Simulation summary

- Ca12Sn3SiO4 (P4/mmm): MACE-MPA-0 (machine-learned potential) Debye temperature ΘD from the average sound velocity 417.5 K
- Ru₂IrCo₄ (R3m), (11-20)-oriented surface, 3.9-Å-thick slab: GGA-PBEsol workfunction 4.56 eV
- Na2LiAu3 (P63/mmc), Mg substituting for Na, 1 in 12: PET-OMAD-S (machine-learned potential) substitutional energy -0.22 eV
- Ca₂Pd₃Al₄Ge (P-4m2), Si_{Al} (site 3 of 3), x_Si = 25%: r²SCAN unit-cell parameter c 10.78 Å, average distance from the dopant site to its 5 nearest neighbors 2.506 Å, volumetric strain based on volume per atom -2.243 %
- Ti3Ge (Cmcm), (110) surface, 10.0 Å film: HSE12s workfunction 3.60 eV
- FrCrN₂ (Fd-3m), Ta_{Cr}, site fraction 1/8: HSE DOS near EF (about ±0.4 eV) 0.311 states/eV per atom
- TiS3 (P21/m), Co substituting for Ti, 12.5% Co: r²SCAN+rVV10 total magnetic moment per cell 1 μ_B, highest spin magnetic moment among all atomic sites 1.178 μ_B
- α-iron disilicide, Na_{Fe}, x_Na = 25%: PBEsol+DMFT maximum dynamically screened moment of a d shell in the paramagnetic state 0.698 μ_B, largest unscreened (instantaneous) d-shell local moment 1.661 μ_B
- TiPdTe₄ (P-3m1): HSEsol DOS near EF (about ±0.4 eV) 0.425 states/eV per atom
- TaWAu (P4/nmm): PET-OMAD-S (machine-learned potential) (remark: without LO-TO splitting) highest optical phonon frequency at Γ 185 1/cm
- half-Heusler HfPtPb (F-43m): GGA-PBEsol conduction-band effective mass 0.71 m0
- ordered PdIn₀.₇₅Al₀.₂₅ (P4/mmm): r²SCAN+SOC DOS near EF (about ±0.2 eV) 0.310 states/eV per atom
- Al₂B₃P₄As (Cm): GGA-PBEsol (remark: doubtful: it relaxed to a cell whose proportions differ from the given one's by over 8%) average volume per atom 15.1 A^3/atom
- AgAlS2 (P3m1), Ca substituting for Ag, 1 in 9: r²SCAN theoretical maximum bandgap in the neighbourhood of the Fermi energy 1.754 eV, theoretical highest occupied to lowest unoccupied eigenvalue gap 0.000 eV; vs experiment: undoped AgAlS2 (chalcopyrite, I-42d): band gap 3.13 eV
- In₆P₂As₃Sb (P2/m): r²SCAN (remark: without LO-TO splitting) highest optical phonon frequency at Γ 213 1/cm
- Y₂Pd₄Ga₃Ge (P-4m2): BEEF-vdW DOS near EF (about ±0.4 eV) 0.518 states/eV per atom
- MgYPdAg (F-43m): r²SCAN cell parameter a 6.842 Å, density 6.793 g/cm3, mean distance to the closest neighbouring atom 2.962 Å, separation of the closest pair of atoms 2.962 Å
- BaHfAs2 (R-3m): r²SCAN+SOC (remark: doubtful: it includes the strain energy of another functional's geometry) E_form -1.28 eV atom⁻¹
- In3Al3B2N8 (Cmm2), Pb substituting for In (site 2 of 2), 1 in 6: GGA-PBEsol (remark: doubtful) total magnetic moment per cell 0.500 μ_B, highest spin magnetic moment among all atomic sites 0.072 μ_B
- Rb2WF4Cl2 (C2/m), (010) surface, 6.2 Å film: r²SCAN valence band maximum below the vacuum level 2.72 eV
- MgIn₂ (P-62m): DFT-LDA (remark: doubtful) DOS near EF (about ±0.2 eV) 0.464 states/eV per atom
- BaSnNb₂O₈ (P-1), neutral V_{Nb}, vs. pure elements, 36 atoms/cell: r²SCAN+D3(BJ) (remark: doubtful: it includes the strain energy of another functional's geometry) E_f 13.44 eV
- ordered InSe₀.₇₅S₀.₂₅ (Pm), atomically thin sheet, layer count 1: HISS theoretical band-gap energy 2.75 eV
- RuCuZn2 (C2/m), neutral O interstitial, 36-atom cell, from the pure elements: r²SCAN E_f -0.43 eV